DFT results

formula; space group; case; experimental value; theory; remark; computed band gap [eV]
orthorhombic GaAlNP; Pmc2₁; -; -; r2SCAN; -; 1.12
orthorhombic ordered In₀.₅Ga₀.₅; Aem2; +2.4% uniaxial strain along [001], other dimensions held; -; PBE; -; 0.00
tetragonal ordered Sr₀.₅Ca₀.₅RuO₃; I4̄2m; +1% uniaxial strain along [100]; -; LDA; -; 0.00
rhombohedral CaCN₂; R3̄m; -; -; SCAN; -; 3.89
cubic Ti₃NbC₄; P4̄3m; -; -; PBE; -; 0.00
trigonal ordered W₀.₇₅Mo₀.₂₅Se₁.₅Te₀.₅; P3m1; +1.5% biaxial strain in the (0001) plane, other dimensions held; -; HSE06@PBE; -; 0.99
rhombohedral ZrSi₃C₂Ge₂; R3m; at 5 GPa; -; PBEsol; -; 0.00
SnGeO4; Pnc2; -; -; PBEsol; -; 1.32
GeSiN2O; Cm; -2% uniaxial strain along [100]; -; PBE+D3; -; 3.43
Rb2NiF6; Fm-3m; -; -; r2SCAN; -; 2.45
Al7GaN4P4; Pm; -; -; HSE06; doubtful: the step to a band edge, which was taken from another method's bands, may not hold here; 0.37
15R-SiC; -; -; band gap 3.02 eV (15R, 0 K, indirect); PBE; -; 1.97
orthorhombic GeTiO₄; Pmmm; on the lattice of GeSiO4; -; HSE06; -; 3.56
NiSi3P4; I-42m; at 4 GPa; -; r2SCAN; -; 0.44
rhombohedral ZrSSe; R3m; on the lattice of SnSSe; ZrSSe (P-3m1): band gap 1.46 eV (single crystal, n-type, approximate); HSE06@PBE; -; 1.17
quartz (SiO₂); P3₁21; +1.5% biaxial strain in the (0001) plane, other dimensions held; unstrained SiO2 (quartz, P3121): band gap 9.0 eV (approximate); HSE06+D3(BJ); -; 7.35
trigonal Ge₂In₂O₅; P3̄m1; -; -; LDA (VWN); -; 0.26
SrAl2HfO6; I-42m; -; -; PBE; -; 3.29
tetragonal WSO₆; P4mm; -; -; GW (G0W0 from PBE); -; 2.55
hexagonal ordered FeS₀.₅Te₀.₂₅Se₀.₂₅; P6̄m2; -; -; r2SCAN; -; 0.00
rhombohedral LaSb₅O₁₂; R3̄m; +2.4% biaxial strain in the (0001) plane, other dimensions held; -; HSEsol; -; 4.18
hexagonal NbWO₄; P6̄m2; +1% biaxial strain in the (0001) plane; -; r2SCAN+D3(BJ); -; 0.00
orthorhombic PdCdSi; Fmmm; at 3 GPa; -; PBE; -; 0.00
rhombohedral ordered AlP₀.₂As₀.₈; R3m; -; -; PBE; -; 1.43
PBr3; P63; -1% biaxial strain in the (0001) plane; -; GLLB-SC; -; 4.68
Mg2ZnO3; P-3m1; -; -; GW (G0W0 from PBE); -; 5.22
Hf2ZrS6; P-3m1; -1.5% biaxial strain in the (0001) plane; -; HSE06@PBE; -; 1.58
Cr2WHfN4; P3m1; -2% biaxial strain in the (0001) plane; -; PBEsol; doubtful; 0.00
MgZn2S2Se; P3m1; -3% biaxial strain in the (0001) plane; -; vdW-DF-C09; -; 1.73
diamond cubic Si; Fd-3m; -; band gap 1.17 eV (indirect); PBE0; -; 1.95
orthorhombic TaMnH; Amm2; -; -; PBEsol; -; 0.00
monoclinic Ga₂AlSb₃; C2/m; +2% biaxial strain in the (001) plane; -; r2SCAN+D4; -; 0.00